Calculated properties

Compound  Case  Method  Remark  Result  expt.
F_i at the Mo(110)/4H-SiC(0001) interface  1.22×10¹⁴/cm²  DFT-HSE06  another sort of site lies lower; the cell has a built-in field; a lone dopant may differ; an idealized interface; the same calculation in r2SCAN failed its lab check on Si and Ge  electron SBH 1.80 eV; p-type Schottky barrier height 1.34 eV  -
SiO₂(011̄1) [P3₂21]/Ti(101̄0) [P6₃/mmc] interface  -  r2SCAN+rVV10  an idealized interface; this method failed its lab check  inverse interface capacitance 1/C_i (ions relaxed) -1.8 m²/F; extra SiO₂-equivalent thickness with electronic and lattice screening -0.6 Å  -
Ba₂PdF₆(100) [Cmce]/PbS(100) [Fm3̄m] interface  -  r2SCAN+rVV10  -  W_sep 0.76 J/m2; shortest interfacial contact distance 2.45 Å; interface dipole barrier -0.12 eV  -
LaAlO₃(011̄2) [R3̄c]/TiAl(001) [P4/mmm] interface, which rearranged  -  r2SCAN+rVV10  an idealized interface; this method failed its lab check  inverse interface capacitance 1/C_i (ions relaxed) 0.9 m²/F; extra SiO₂-equivalent thickness with electronic and lattice screening 0.3 Å  -
GaAs₀.₈₁₂₅P₀.₀₆₂₅Sb₀.₁₂₅/Ge (substrate: GaAs(110))  -  HSE06+SOC  -  valence-band offset (first layer minus the second layer) -0.391 eV; calculated E_g(first layer) 1.129 eV; calculated E_g(second layer) 0.711 eV  -
amorphous SiO2/largely crystalline HfO2 with an oxide layer of 50% Eu and 50% Nb  -  DFT-r2SCAN  a learned potential made the glass  threshold voltage shift -0.213 V; added stack thickness Δt 3.084 Å; (E − E_crystalline oxide) per cation -0.191 eV  -
ZrSiS(001) [P4/nmm]/In₄Sn₃O₁₂(001) [P1̄] interface  -  r2SCAN+rVV10 with HSE06 band edges  this method failed a lab check: a barrier's change between two metals on one substrate  n-type Schottky barrier -0.37 eV; p-type Schottky barrier 3.15 eV  -
Fm-3m K2Se(110) on Ibam Ba2ZnBi2(011)  -  r2SCAN+rVV10 with HSE06 band edges  -  valence-band offset (film minus the substrate) -2.78 eV; conduction-band offset (film minus the substrate) 0.15 eV  -
XeF₂(211) [I4/mmm] on top of V₂O₅(001) [P2₁/m]  -  r2SCAN+rVV10 with HSE06 band edges  -  valence-band offset (film minus the substrate) 1.64 eV; conduction-band offset (film minus the substrate) 2.69 eV  -
TiSi(001) [Pnma]/Ga₂O₃(100) [C2/m] interface  -  r2SCAN+rVV10  this method failed a lab check: work of separation  W_sep 0.95 J/m2  -
film of Hf₃Si₂ on GaSb(100)  -  r2SCAN with HSE06 band edges  this method failed a lab check: a barrier's change between two contacts on one III–V crystal; this method failed a lab check: a barrier's change between two nitrides or other such compounds on Si or Ge  n-type Schottky barrier 0.37 eV; p-type Schottky barrier 0.17 eV  -
Ru(0001) on LiF(001) (rock salt structure)  -  r2SCAN+rVV10 with HSE06 band edges  -  n-type Schottky barrier 6.69 eV  -
PtSTe on InSe  -  r2SCAN+rVV10 with HSE06 band edges  -  conduction-band offset (top layer minus the bottom layer) 0.287 eV  -
CdPSe₃/In2Se3-tet vdW heterojunction  -  r2SCAN+rVV10  -  interface binding energy 12.00 meV/Å²; interlayer distance 3.529 Å; interfacial dipole step ΔV -0.018 eV  -
P213 CoSi(110) on P2/c InTaO4(110)  -  r2SCAN+rVV10  -  shortest interfacial contact distance 1.63 Å; interface dipole barrier 1.02 eV  -
film of ZrVSi on GaAs(100)  -  r2SCAN with HSE06 band edges  this method failed its lab check  n-type Schottky barrier 0.52 eV; p-type Schottky barrier 0.70 eV  -
zircon-structured ZrSiO₄(101)/Fe(110) interface  -  r2SCAN+rVV10  this method failed a lab check: a work of adhesion's change between two substrates  W_sep 1.50 J/m2; W_ad (capped at 2γ_metal) 1.50 J/m2; wetting angle 118 deg  -
Ru₃In/a-ZrO₂ stack  -  DFT-r2SCAN  a learned potential made the glass  work function Φ of the detached electrode 4.300 eV; work per unit area to separate the interface without relaxation 0.991 J/m2  -
AgYTe₂(001) [P4̄2₁m] on top of Ca₃VN₃(100) [Cmcm]  -  r2SCAN+rVV10 with HSE06 band edges  -  valence-band offset (film minus the substrate) -0.21 eV; conduction-band offset (film minus the substrate) -0.68 eV  -
Pt2Si on Si(001), with segregated Hf  -  DFT-r2SCAN  -  interfacial energy per unit area (γ_int) 0.47 J/m2  -
Cr₂AlC(101̄0) [P6₃/mmc]/AlAs(110) [F4̄3m] interface  -  r2SCAN+rVV10  this method failed a lab check: work of separation  W_sep 1.01 J/m2  -
HfO₂(210) (polar orthorhombic hafnia type)/Hf(0001) interface  -  r2SCAN+rVV10 with HSE06 band edges  -  n-type Schottky barrier 1.62 eV  Hf on HfO2: Schottky barrier for electrons = 2.15 eV (passive film grown on the metal, in electrolyte, internal photoemission)
Ta₂Ni(211) [I4/mcm]/KPrO₂(101̄4) [R3̄m] interface  -  r2SCAN+rVV10  -  shortest interfacial contact distance 1.94 Å; interface dipole barrier 3.57 eV  -
PbTiO3/KTa0.5Nb0.5O3 on PbTiO3(001)  -  a dielectric-dependent hybrid+SOC  -  valence-band offset (first layer minus the second layer) 1.132 eV; calculated E_g(first layer) 2.467 eV; calculated E_g(second layer) 3.350 eV  -
Al0.625Ga0.375As/In0.3125Al0.6875P on Al0.625Ga0.375As(001)  -  HSE06+SOC  -  conduction-band offset (second layer minus the first layer) -0.347 eV; valence-band offset (first layer minus the second layer) 0.448 eV; calculated E_g(first layer) 1.969 eV; calculated E_g(second layer) 2.070 eV  -
largely disordered Ir₃Pb/a-ZrO₂ stack, with 4.5 O/nm² at the interface  -  DFT-r2SCAN  a learned potential made the glass  work function Φ of the detached electrode 4.839 eV  -
SiO₂(110) (rutile type)/Pt(001) interface  -  r2SCAN+rVV10 with HSE06 band edges  -  n-type Schottky barrier 4.50 eV  Pt on SiO2 (amorphous): Schottky barrier for electrons = 4.3 eV (film, internal photoemission)
amorphous SiO2/largely crystalline HfO2 with an oxide layer of 50% Nd and 50% P  -  DFT-r2SCAN  a learned potential made the glass  threshold voltage shift -0.519 V; added stack thickness Δt 3.255 Å; (E − E_crystalline oxide) per cation -0.881 eV  -
GaN(110) [F4̄3m]/Sr₂Nb₂O₇(010) [Cmc2₁] interface  -  r2SCAN+rVV10  -  W_sep 0.80 J/m2; shortest interfacial contact distance 1.98 Å; interface dipole barrier 0.45 eV  -
monolayer PtS2 on Ta2Se  -  r2SCAN+rVV10  -  energy per unit area to separate the interface into unrelaxed slabs 0.359 J/m2; interlayer distance 3.176 Å; work function Φ of the contact 3.802 eV; E_vac(with sheet) − E_vac(without sheet) 0.957 eV  -
YOF(0001) [R3̄m]/Pd(100) [Fm3̄m] interface  -  r2SCAN+rVV10  this method missed its lab check  out-of-plane static dielectric constant of the film 11.3  -
F-43m BeTe(100) on F-43m CuBr(100), fit 2  -  r2SCAN+rVV10 with HSE06 band edges  not checked against measurements  valence-band offset (film minus the substrate) 0.16 eV; conduction-band offset (film minus the substrate) 0.36 eV  -